wurtzite AlAs [P63mc]; GFN1-xTB (tight binding); lowest q = 0 optical phonon frequency ν_opt (minus sign if imaginary) 38.40 cm⁻¹
HgAs2O6 [P-31m], +2.25% biaxial strain in the (0001) plane; GGA-PBEsol; lowest q = 0 optical phonon frequency ν_opt (minus sign if imaginary) 95.52 cm⁻¹